Relaxed structures from a DFT study of Cd on Zn's site at the perfect screw dislocation in ZnTe (F-43m)

They can include metastable forms and reference structures, such as a clean host or a free molecule. Learned potentials proposed many of the starting structures, and made any amorphous part.

The defect in the dipole's cell (CdTe288Zn287, charge -1, net moment 1 μB), relaxed in r2SCAN:
576
Lattice="22.9788 -21.1906 2.1604 22.2197 21.1906 -2.162 0 0 17.2967" pbc="T T T"
Zn 32.448 11.047 -1.027
Te 14.891 10.088 -0.864
Te 29.933 10.21 -0.795
Zn 14.91 7.44 -0.748
Zn 17.393 10.968 -0.691
Te 17.385 13.613 -0.685
Zn 27.392 14.598 -0.671
Te 19.933 6.58 -0.559
Te 27.446 6.669 -0.581
Te 22.413 10.14 -0.6
Zn 24.906 11.046 -0.631
Te 24.898 13.697 -0.583
Zn 19.873 14.518 -0.57
Zn 22.423 7.491 -0.525
Zn 19.963 3.932 -0.368
Zn 27.473 4.024 -0.392
Te 19.85 17.163 -0.425
Zn 22.327 18.082 -0.386
Te 24.997 3.102 -0.298
Te 22.238 20.725 -0.097
Te 22.654 -0.46 0.065
Te 30.038 -0.412 0.121
Zn 17.651 0.378 0.061
Zn 25.131 0.465 0.06
Te 15.207 -0.553 0.154
Zn 22.719 -3.103 0.339
Te 6.108 3.158 0.333
Te 27.76 -3.929 0.449
Zn 38.757 3.865 0.487
Zn 15.229 -3.17 0.558
Zn 30.284 -3.071 0.565
Zn 8.557 4.106 0.635
Te 36.281 2.956 0.743
Te 8.596 6.727 0.761
Te 32.82 -7.48 0.863
Zn 12.743 -6.668 0.961
Te 12.739 -4.035 0.967
Zn 33.726 7.489 0.996
Te 11.115 10.151 1.025
Te 35.354 -4.051 1.147
Zn 11.128 7.503 1.129
Te 33.713 10.144 1.091
Te 10.221 -7.49 1.245
Zn 35.346 -6.673 1.158
Zn 13.631 10.99 1.265
Te 13.69 2.948 1.415
Te 31.206 6.697 1.359
Zn 28.668 11.088 1.387
Zn 7.661 -3.082 1.539
Zn 31.215 4.059 1.544
Te 16.165 6.534 1.452
Te 18.654 10.091 1.488
Te 26.172 10.187 1.522
Te 28.667 13.739 1.461
Zn 16.121 14.492 1.466
Zn 37.835 -3.176 1.559
Zn 16.177 3.872 1.642
Te 23.689 6.627 1.647
Zn 18.66 7.44 1.579
Zn 26.179 7.537 1.58
Zn 21.147 10.999 1.558
Te 21.14 13.648 1.587
Zn 23.629 14.557 1.595
Te 5.149 -3.938 1.657
Te 23.602 17.207 1.748
Te 21.243 3.058 1.829
Te 28.736 3.152 1.788
Zn 23.722 3.98 1.835
Te 37.854 -0.56 1.959
Te 7.422 -0.411 1.961
Zn 40.282 0.386 2.055
Zn 2.471 0.473 2.07
Te 18.912 -0.51 2.242
Zn 13.817 0.317 2.214
Zn 21.37 0.422 2.182
Te 26.396 -0.414 2.266
Zn 28.875 0.54 2.282
Te 21.621 -18.13 2.448
Zn 24.088 -17.2 2.44
Zn 9.684 0.698 2.438
Te 23.987 -3.975 2.525
Zn 18.968 -3.151 2.533
Zn 4.839 4.044 2.51
Te 24.065 -14.556 2.627
Zn 26.478 -3.06 2.571
Te 40.081 3.005 2.581
Zn 19.03 -13.749 2.703
Zn 26.548 -13.637 2.69
Te 26.55 -10.994 2.749
Zn 21.52 -10.186 2.719
Te 21.519 -7.537 2.691
Zn 24.009 -6.622 2.677
Te 16.492 -4.063 2.71
Te 16.542 -14.657 2.833
Te 19.03 -11.097 2.794
Te 29.049 -7.443 2.808
Zn 16.502 -6.702 2.821
Te 31.58 -3.902 2.81
Te 9.868 3.258 2.827
Zn 29.045 -10.086 2.882
Zn 14.008 -10.21 3.023
Zn 31.56 -6.55 2.975
Te 34.213 -0.476 3.03
Te 14.002 -7.566 3.087
Zn 34.947 3.935 3.062
Te 34.992 6.589 3.105
Zn 11.499 -3.087 3.16
Zn 34.136 -3.052 3.259
Te 12.394 6.584 3.349
Zn 32.446 11.048 3.296
Te 36.599 -7.559 3.367
Te 11.639 -0.495 3.437
Zn 8.96 -6.579 3.453
Zn 12.443 3.932 3.463
Zn 29.931 7.571 3.536
Te 14.893 10.085 3.456
Te 29.929 10.216 3.524
Te 8.969 -3.919 3.627
Te 32.48 3.112 3.643
Zn 14.911 7.437 3.574
Zn 17.394 10.967 3.633
Te 17.388 13.612 3.635
Te 39.083 -4.061 3.745
Te 27.439 6.671 3.739
Te 22.413 10.138 3.724
Zn 24.906 11.046 3.694
Te 24.898 13.697 3.741
Zn 27.392 14.6 3.65
Te 19.933 6.577 3.765
Zn 22.423 7.489 3.799
Zn 19.877 14.515 3.751
Zn 41.558 -3.151 3.909
Zn 3.865 -3.072 3.86
Te 17.484 3.003 3.867
Zn 27.458 4.024 3.937
Te 19.854 17.161 3.893
Zn 22.331 18.079 3.935
Te 24.98 3.104 4.02
Zn 19.963 3.928 3.955
Te 41.492 -0.511 4.216
Te 3.733 -0.425 4.189
Zn 36.433 0.278 4.159
Zn 6.168 0.543 4.18
Te 22.244 20.722 4.217
Zn 43.947 0.42 4.258
Te 22.614 -0.468 4.374
Zn 17.653 0.376 4.379
Zn 25.075 0.465 4.357
Te 15.208 -0.554 4.475
Te 30.087 -0.411 4.526
Te 25.355 -18.083 4.578
Zn 20.331 -17.258 4.648
Te 20.229 -4.028 4.708
Zn 22.709 -3.11 4.66
Te 6.108 3.158 4.658
Te 20.308 -14.611 4.839
Zn 22.791 -13.696 4.801
Zn 20.251 -6.673 4.85
Te 27.735 -3.949 4.776
Zn 38.746 3.864 4.811
Te 27.814 -14.509 4.854
Te 22.786 -11.05 4.876
Zn 25.276 -10.139 4.902
Te 25.27 -7.494 4.856
Zn 27.766 -6.592 4.942
Zn 15.229 -3.171 4.88
Zn 30.233 -3.05 4.884
Zn 15.28 -13.757 5.036
Zn 17.766 -10.224 4.974
Te 17.763 -7.578 4.971
Te 36.28 2.927 5.047
Zn 8.558 4.105 4.96
Zn 30.299 -13.602 5.059
Te 30.308 -10.967 5.07
Te 8.596 6.726 5.086
Te 15.268 -11.104 5.152
Te 32.817 -7.486 5.188
Cd 32.74 0.43 5.16
Zn 32.827 -10.132 5.303
Zn 12.742 -6.668 5.284
Te 12.739 -4.035 5.29
Zn 33.713 7.494 5.314
Te 11.116 10.147 5.35
Te 33.71 10.149 5.417
Zn 35.33 -6.649 5.491
Te 35.325 -4.013 5.485
Zn 11.129 7.5 5.454
Te 10.221 -7.489 5.568
Zn 13.633 10.984 5.582
Te 13.691 2.948 5.739
Te 31.19 6.713 5.674
Zn 28.664 11.097 5.706
Zn 31.202 4.075 5.762
Te 16.166 6.533 5.776
Te 18.655 10.09 5.811
Te 26.171 10.188 5.846
Te 28.666 13.745 5.783
Zn 16.124 14.492 5.785
Zn 37.814 -3.171 5.905
Zn 7.662 -3.082 5.862
Zn 18.662 7.439 5.903
Zn 26.177 7.537 5.903
Zn 21.148 10.998 5.883
Te 21.141 13.648 5.911
Zn 23.63 14.557 5.919
Te 5.15 -3.937 5.98
Zn 16.179 3.871 5.966
Te 23.688 6.626 5.972
Te 28.719 3.142 6.098
Te 23.603 17.207 6.072
Te 21.24 3.057 6.155
Zn 23.719 3.979 6.161
Te 37.738 -0.55 6.302
Te 7.423 -0.411 6.285
Zn 40.197 0.373 6.399
Zn 2.476 0.472 6.388
Zn 13.821 0.317 6.538
Zn 21.36 0.42 6.506
Zn 28.722 0.504 6.534
Te 18.904 -0.513 6.566
Te 26.279 -0.436 6.569
Te 21.614 -18.135 6.774
Zn 24.083 -17.206 6.765
Te 23.964 -3.989 6.85
Zn 9.686 0.698 6.762
Zn 4.839 4.043 6.834
Zn 18.965 -3.154 6.858
Zn 26.451 -3.075 6.893
Te 40.07 3.001 6.905
Te 24.061 -14.562 6.951
Zn 19.025 -13.755 7.027
Zn 26.544 -13.644 7.015
Zn 21.514 -10.193 7.043
Te 21.509 -7.546 7.015
Zn 23.997 -6.634 7.002
Te 16.489 -4.065 7.034
Te 19.025 -11.103 7.118
Te 26.544 -11.002 7.073
Te 29.037 -7.457 7.135
Zn 16.5 -6.704 7.145
Te 31.535 -3.935 7.124
Te 16.537 -14.661 7.157
Zn 29.039 -10.097 7.208
Te 9.87 3.258 7.152
Zn 14.005 -10.211 7.347
Zn 31.551 -6.582 7.305
Zn 34.951 3.91 7.331
Te 14.001 -7.566 7.411
Te 34.979 6.573 7.419
Zn 11.5 -3.087 7.484
Zn 34.05 -3.09 7.598
Te 34.008 -0.451 7.636
Zn 32.445 11.054 7.62
Te 36.605 -7.567 7.675
Te 12.395 6.583 7.673
Zn 8.961 -6.577 7.776
Te 11.642 -0.495 7.76
Zn 12.444 3.932 7.788
Zn 29.915 7.595 7.84
Te 14.893 10.086 7.778
Te 29.924 10.234 7.844
Te 32.431 3.158 7.922
Zn 14.912 7.438 7.898
Te 8.971 -3.917 7.951
Te 22.414 10.138 8.049
Zn 17.394 10.968 7.955
Zn 24.907 11.047 8.018
Te 17.388 13.613 7.957
Zn 27.394 14.599 7.977
Te 39.093 -4.062 8.063
Te 19.934 6.577 8.09
Te 27.436 6.669 8.062
Zn 22.425 7.488 8.124
Te 24.899 13.698 8.066
Zn 19.876 14.517 8.075
Zn 41.568 -3.151 8.227
Zn 3.867 -3.073 8.184
Te 17.484 3.002 8.193
Te 19.855 17.163 8.216
Te 24.981 3.106 8.347
Zn 19.963 3.928 8.282
Zn 27.467 4.018 8.252
Zn 22.331 18.081 8.259
Te 41.507 -0.512 8.511
Te 3.733 -0.426 8.512
Zn 36.408 0.344 8.544
Zn 6.168 0.542 8.504
Te 22.241 20.724 8.536
Zn 43.959 0.422 8.565
Te 22.59 -0.471 8.706
Zn 17.655 0.376 8.708
Zn 25.043 0.47 8.692
Te 15.209 -0.553 8.801
Te 29.924 -0.447 8.751
Te 25.355 -18.084 8.902
Zn 20.325 -17.267 8.973
Te 20.222 -4.032 9.034
Zn 22.701 -3.113 8.988
Te 6.109 3.157 8.982
Zn 22.787 -13.702 9.125
Te 27.717 -3.958 9.099
Zn 38.76 3.87 9.131
Te 20.303 -14.618 9.163
Te 27.813 -14.51 9.179
Te 22.782 -11.055 9.201
Zn 25.272 -10.145 9.226
Te 25.262 -7.501 9.18
Zn 20.246 -6.677 9.176
Zn 15.23 -3.17 9.205
Zn 30.219 -3.064 9.203
Zn 32.255 0.706 9.219
Zn 17.761 -10.229 9.298
Te 17.759 -7.582 9.296
Zn 27.756 -6.598 9.267
Zn 8.558 4.104 9.284
Zn 15.268 -13.765 9.357
Zn 30.299 -13.604 9.384
Te 30.307 -10.969 9.395
Te 36.275 2.957 9.355
Te 8.596 6.726 9.411
Te 15.263 -11.11 9.475
Te 32.822 -7.492 9.513
Zn 32.827 -10.136 9.629
Zn 12.743 -6.666 9.608
Te 12.74 -4.034 9.614
Zn 33.722 7.498 9.631
Te 11.117 10.148 9.675
Te 33.714 10.153 9.738
Zn 35.344 -6.661 9.797
Te 35.339 -4.034 9.783
Zn 11.129 7.501 9.779
Te 10.221 -7.484 9.893
Zn 13.634 10.987 9.906
Te 31.184 6.761 9.979
Zn 28.667 11.093 10.038
Te 13.692 2.948 10.064
Zn 31.188 4.144 10.077
Te 16.167 6.534 10.1
Te 18.655 10.091 10.135
Te 28.667 13.743 10.112
Zn 16.123 14.496 10.106
Zn 7.663 -3.082 10.187
Zn 37.822 -3.147 10.21
Zn 18.662 7.44 10.228
Zn 26.181 7.538 10.225
Te 26.172 10.189 10.172
Zn 21.148 10.999 10.207
Te 21.141 13.649 10.234
Zn 23.63 14.558 10.244
Te 5.151 -3.938 10.305
Zn 16.18 3.872 10.292
Te 23.69 6.628 10.299
Te 28.735 3.127 10.412
Te 23.603 17.208 10.395
Te 21.242 3.058 10.483
Zn 23.721 3.98 10.487
Te 37.809 -0.536 10.613
Te 7.425 -0.411 10.609
Zn 40.25 0.373 10.7
Zn 2.475 0.473 10.711
Zn 21.36 0.422 10.846
Te 18.904 -0.511 10.899
Te 26.26 -0.436 10.895
Zn 13.823 0.317 10.864
Zn 28.708 0.471 10.868
Te 21.615 -18.134 11.097
Zn 24.084 -17.204 11.089
Zn 9.688 0.697 11.086
Te 23.963 -3.99 11.176
Zn 18.966 -3.152 11.186
Zn 26.449 -3.072 11.22
Te 40.078 3.003 11.225
Zn 4.839 4.044 11.158
Te 24.062 -14.561 11.275
Zn 26.544 -13.642 11.339
Te 21.509 -7.545 11.34
Zn 23.998 -6.634 11.328
Zn 19.027 -13.753 11.35
Te 19.026 -11.101 11.442
Te 26.546 -10.998 11.397
Zn 21.515 -10.192 11.368
Te 16.49 -4.063 11.36
Te 31.561 -3.924 11.431
Te 16.536 -14.656 11.479
Zn 29.041 -10.093 11.532
Te 29.043 -7.451 11.456
Zn 16.501 -6.702 11.47
Te 9.87 3.257 11.476
Zn 31.556 -6.57 11.624
Zn 35.028 3.935 11.631
Zn 14.008 -10.207 11.669
Te 14.002 -7.563 11.735
Te 34.997 6.595 11.74
Zn 11.501 -3.087 11.809
Te 34.316 -0.557 11.781
Zn 32.154 0.769 11.842
Zn 34.092 -3.128 11.93
Zn 32.449 11.05 11.944
Te 36.604 -7.564 11.999
Te 12.395 6.584 11.998
Zn 8.961 -6.576 12.103
Te 11.644 -0.495 12.085
Zn 12.444 3.932 12.112
Te 14.893 10.086 12.102
Te 32.47 3.32 12.218
Zn 14.911 7.438 12.221
Zn 29.928 7.58 12.184
Te 29.929 10.223 12.177
Te 8.971 -3.917 12.277
Zn 17.393 10.969 12.278
Zn 24.907 11.046 12.344
Te 17.388 13.614 12.279
Zn 27.392 14.598 12.304
Te 39.092 -4.057 12.376
Te 19.935 6.579 12.416
Te 27.442 6.669 12.385
Zn 22.425 7.49 12.45
Te 22.413 10.14 12.374
Te 24.898 13.698 12.392
Zn 19.876 14.518 12.398
Zn 3.868 -3.072 12.508
Te 17.486 3.004 12.52
Zn 27.472 4.021 12.546
Te 19.857 17.164 12.539
Zn 41.567 -3.147 12.551
Zn 19.966 3.93 12.609
Zn 22.333 18.082 12.582
Te 24.99 3.106 12.672
Te 41.519 -0.507 12.838
Te 3.734 -0.425 12.834
Zn 6.169 0.543 12.827
Zn 36.46 0.338 12.948
Zn 43.968 0.426 12.892
Te 22.25 20.726 12.861
Te 22.608 -0.466 13.042
Te 30.081 -0.37 13.028
Zn 17.657 0.378 13.039
Zn 25.066 0.47 13.036
Te 15.211 -0.552 13.129
Te 25.356 -18.083 13.226
Zn 20.328 -17.258 13.297
Zn 22.709 -3.108 13.316
Te 6.109 3.158 13.305
Zn 22.792 -13.693 13.449
Te 20.229 -4.027 13.361
Te 27.757 -3.924 13.415
Te 20.308 -14.61 13.487
Te 27.814 -14.509 13.503
Te 22.79 -11.046 13.525
Te 25.279 -7.484 13.503
Zn 20.252 -6.672 13.501
Zn 15.231 -3.17 13.531
Zn 30.265 -3.011 13.496
Zn 38.771 3.875 13.456
Zn 17.769 -10.221 13.623
Zn 25.28 -10.131 13.55
Te 17.764 -7.576 13.621
Zn 27.776 -6.571 13.588
Zn 8.558 4.105 13.607
Zn 15.285 -13.748 13.682
Zn 30.299 -13.602 13.707
Te 30.308 -10.966 13.719
Te 36.289 2.963 13.685
Te 8.596 6.726 13.734
Te 15.271 -11.097 13.799
Te 32.824 -7.486 13.836
Zn 12.744 -6.667 13.933
Te 12.74 -4.034 13.94
Zn 32.827 -10.131 13.952
Zn 33.73 7.491 13.963
Te 11.116 10.149 13.999
Zn 35.351 -6.673 14.135
Te 35.351 -4.051 14.13
Zn 11.128 7.502 14.102
Te 33.715 10.146 14.064
Te 10.222 -7.488 14.218
Zn 13.635 10.978 14.234
Te 31.201 6.715 14.32
Te 13.69 2.949 14.388
Zn 31.184 4.078 14.448
Te 16.164 6.537 14.425
Zn 28.669 11.088 14.366
Te 28.668 13.739 14.437
Zn 16.128 14.486 14.434
Zn 37.834 -3.166 14.535
Zn 7.661 -3.082 14.512
Te 18.652 10.094 14.459
Te 26.174 10.185 14.497
Zn 21.145 11.001 14.531
Te 5.149 -3.938 14.631
Zn 16.177 3.874 14.615
Te 23.693 6.628 14.624
Zn 18.66 7.443 14.551
Zn 26.184 7.533 14.552
Te 21.137 13.651 14.56
Zn 23.627 14.559 14.569
Te 28.724 3.156 14.74
Te 23.599 17.209 14.722
Te 21.249 3.059 14.808
Zn 23.73 3.981 14.812
Te 7.42 -0.411 14.935
Te 37.849 -0.557 14.978
Zn 40.278 0.382 15.036
Zn 2.481 0.475 15.035
Te 18.915 -0.508 15.227
Te 26.364 -0.418 15.211
Zn 13.818 0.318 15.187
Zn 21.374 0.423 15.18
Zn 28.827 0.532 15.155
Te 21.618 -18.13 15.42
Zn 24.086 -17.2 15.412
Zn 9.682 0.697 15.413
Te 23.988 -3.975 15.498
Zn 18.969 -3.15 15.511
Zn 26.48 -3.061 15.539
Zn 4.841 4.046 15.481
Te 24.065 -14.556 15.599
Zn 24.01 -6.622 15.65
Te 40.083 3.006 15.553
Zn 19.033 -13.747 15.675
Zn 26.547 -13.636 15.663
Te 26.55 -10.992 15.721
Zn 21.522 -10.184 15.692
Te 21.52 -7.536 15.664
Te 16.492 -4.062 15.685
Te 16.544 -14.651 15.804
Te 19.032 -11.095 15.767
Te 29.051 -7.439 15.779
Zn 16.502 -6.701 15.795
Te 31.572 -3.899 15.754
Te 9.868 3.258 15.8
Zn 29.045 -10.083 15.854
Zn 31.564 -6.549 15.943
Zn 14.009 -10.208 15.996
Te 34.289 -0.508 16.016
Zn 35.041 3.914 15.976
Te 14.003 -7.564 16.06
Zn 11.499 -3.087 16.133
Te 34.994 6.577 16.071
Te 36.61 -7.576 16.331
Zn 34.104 -3.09 16.257
Te 12.394 6.584 16.322
Zn 8.96 -6.579 16.426
Te 11.64 -0.495 16.409
Zn 12.443 3.932 16.436
Zn 29.939 7.563 16.517
Te 8.97 -3.919 16.601
Te 32.479 3.249 16.59
Te 39.103 -4.069 16.704
Zn 3.864 -3.071 16.834
Te 17.484 3.005 16.84
Zn 41.573 -3.151 16.876
Zn 32.313 0.685 16.974
Te 41.538 -0.51 17.168
Te 3.729 -0.425 17.163
Zn 36.425 0.342 17.243
Zn 43.983 0.427 17.219
Zn 6.164 0.543 17.154
Te 25.357 -18.081 17.549
Zn 20.333 -17.256 17.622
Te 20.238 -4.023 17.682
Te 20.311 -14.608 17.812
Te 27.815 -14.507 17.826
Zn 22.794 -13.692 17.774
Te 22.791 -11.044 17.849
Te 25.28 -7.484 17.827
Zn 20.256 -6.669 17.823
Zn 17.768 -10.222 17.946
Zn 25.281 -10.13 17.875
Te 17.767 -7.575 17.944
Zn 27.776 -6.576 17.913
Zn 15.282 -13.756 18.009
Zn 30.3 -13.599 18.031
Te 30.308 -10.964 18.041
Te 15.27 -11.103 18.124
Zn 32.826 -10.126 18.274
